Simulation summary

zirconium gold carbide (Zr$_{3}$AuC) (Cmcm), (110) slab, 12.9 Å slab by vdW-DF3-opt2 -> work function φ 3.42 eV
ZrGa$_{2}$Al$_{3}$ intermetallic, (001) slab, ~12 Å thick, indexed on the ordered crystal's axes by N12 -> work function φ 3.84 eV
Y3RhPd2Sn3 (P-62m), (10-10) surface, 19.5 Å film by PBEsol -> work function φ 3.34 eV
(100) UCuPO surface (P4/nmm), 7.4 Å slab by PBEsol -> work function φ 3.70 eV
yttrium tin carbide (Y$_{2}$SnC) (R$\bar{3}$m), (11$\bar{2}$0) slab, 7.2 Å slab by PBEsol -> work function φ 2.41 eV
NbAu$_{4}$ intermetallic (R$\bar{3}$m), (0001) slab, 11.9 Å slab by LDA -> work function φ 5.25 eV
Ta$_{4}$WRu intermetallic (P4/mmm), (110) slab, 4.5 Å slab by r2SCAN -> work function φ 4.50 eV
MgTiZn$_{2}$ intermetallic (Fm$\bar{3}$m), (110) slab, 11.1 Å slab by mBEEF -> work function φ 4.48 eV